When a neutral vacancy on the rubidium sublattice in RbWN₂F (P4/mmm) (30-atom cell) is calculated with DFT-PBEsol (remark: doubtful: the average over energy may be far from the value at the Fermi level itself, and can even change the other way), the N(E) within ~0.4 eV of E_F is 0.363 states/eV per atom.

When the (010) face of HZO (P2₁/m) (5.4 Å film) is calculated with HSE06@PBE, the E_vac − E_CBM is 1.8 eV.

We ran AM05 on a neutral vacancy on the sodium sublattice in beta-sodium borohydride (P4₂/nmc) (24-atom cell) and found that its theoretical largest gap near E_F is 4.129 eV and its theoretical energy gap between occupied and unoccupied states is 0.695 eV.

We ran rigid-ion Morse (force field) on the (101̄0) face of magnesium zinc oxide Mg₂ZnO₃ (P3̄m1) (10.4 Å film) and found that its γ_surf is 2.8 J m-2.